{"formula": "ErAl2 (erbium dialuminide)", "sg": "Fd-3m, no. 227", "case": "(100) surface", "xc": "r²SCAN", "surface energy [J/m2]": 1.54}